Calculated properties

Formula, System, Functional, Remark, Result
perovskite superlattice with CaTiO3 and CaHfO3 layered parallel to the (110) plane, "1 and 1 cation planes in turn, stress-free, space group P21/c", PBEsol, not checked against measurements, "min. optical phonon freq. at Γ (40 atoms/cell, no NAC) 81 1/cm; frequency of the highest zone-center optical mode (40 atoms per cell, no LO/TO splitting) 800 1/cm"
"SrZrO3 (perovskite, 8 f.u.) with 1 Ga-for-Zr and 1 Ta-for-Zr substitutions", "lowest arrangement found, stress-free, space group P-1", PBEsol, not checked against measurements, "min. optical phonon freq. at Γ (40 atoms/cell, no NAC) 67 1/cm; frequency of the highest zone-center optical mode (40 atoms per cell, no LO/TO splitting) 812 1/cm"
B1 SrO with 1 substitutional Mg on the Sr sublattice per 16-formula-unit supercell, "stress-free, space group R3m", PBEsol, not checked against measurements, "min. optical phonon freq. at Γ (32 atoms/cell, no NAC) 75 1/cm; frequency of the highest zone-center optical mode (32 atoms per cell, no LO/TO splitting) 430 1/cm"
Ge-doped rock-salt MgO with 2 Mg vacancies (2 Ge for Mg in 16 formula units), "lowest arrangement found, stress-free, space group P4mm", PBEsol, not checked against measurements, "min. optical phonon freq. at Γ (30 atoms/cell, no NAC) 128 1/cm; frequency of the highest zone-center optical mode (30 atoms per cell, no LO/TO splitting) 645 1/cm"